First-principles data

compound, system, theory, remark, mean energy of the second-lowest majority-spin W d level in the conduction band (above the valence band edge) [eV], bottom of the second-lowest majority-spin W d level in the conduction band (above the valence band edge) [eV], top of the second-lowest majority-spin W d level in the conduction band (above the valence band edge) [eV], filling of the second-lowest majority-spin W d level in the conduction band [%], share on W of the second-lowest majority-spin W d level in the conduction band [%]
InGaZnO4 (R3m) containing 3.1×10²¹ cm⁻³ of W_Zn defects (25% of Zn sites), "ordered uncharged dopants of point symmetry m, crystal with separate gallium and zinc layers, r2SCAN-optimized lattice of the undoped material, spin-orbit effects ignored", TASK on r2SCAN geometries, "not checked against measurements; another form is close in energy, and other methods may prefer it; its carriers are neither clearly free nor bound; the valence band edge is ill-defined", 4.26, 3.75, 4.54, 42, 55